Simulation summary

Compound & Space group & System & Functional & Remark & Result \\
\hline
CdPbF₆ & R3̄, no. 148 & - & r2SCAN & without LO-TO splitting & top optical phonon 541 cm⁻¹ \\
Sr₂STe & P4/mmm, no. 123 & constrained to the Ba₂STe lattice & r2SCAN & without LO-TO splitting & top optical phonon 129 cm⁻¹ \\
AgCuHgSiSe₄ & I4̄, no. 82 & - & LDA & - & energy of formation -0.25 eV per atom \\
LuGaB₂O₆ & R3̄, no. 148 & - & PET-OMAD-S (machine-learned potential) & - & lowest optical phonon at the zone centre (negative if imaginary) 127.5 cm⁻¹; mean lattice thermal conductivity at 300 K 6.777 W/(m K); lattice thermal conductivity across the c axis at 300 K 6.747 W/(m K); lattice thermal conductivity along the c axis at 300 K 6.836 W/(m K); mean lattice thermal conductivity at 300 K with a single isotope of each element 6.842 W/(m K) \\
MoSi₄C₅ & P3m1, no. 156 & - & GFN1-xTB (tight binding) & - & lowest optical phonon at the zone centre (negative if imaginary) 82.57 cm⁻¹ \\
BiTeS & P1, no. 1 & - & LDA & - & volume 30.1 Å³ per atom \\
ScNi₂B₂ & C2/c, no. 15 & - & PBEsol & without LO-TO splitting & top optical phonon 921 cm⁻¹ \\
Cs₄AuCuAs₂ & C2/m, no. 12 & at 4 GPa & r2SCAN & without LO-TO splitting & top optical phonon 287 cm⁻¹ \\
Li₅PS & P4/mmm, no. 123 & uniaxially strained by -0.8% along [001] & PET-MAD-S 1.6+D3(BJ) (machine-learned potential) & - & volume 13.6 Å³ per atom \\
MoCoP & P-62m & - & r2SCAN & - & density 8.600 g/cm³; mean distance to the nearest neighbour 2.255 Å; lattice constant a 5.758 Å; lattice constant c 3.750 Å; mean distance from the Mo site to its 15 nearest neighbours 2.746 Å \\
PtSe₂Cl₆ & P1̄, no. 2 & - & PET-OMat-S+D3(BJ) (machine-learned potential) & - & shear modulus (Hill average) 5.31 GPa; Young's modulus (Hill average) 13.65 GPa; Poisson's ratio (Hill average) 0.284 \\
IrPt2Al2 & P-3m1 & at 5 GPa & PBEsol & - & density of states within about 0.2 eV of the Fermi level 0.233 states/eV per atom \\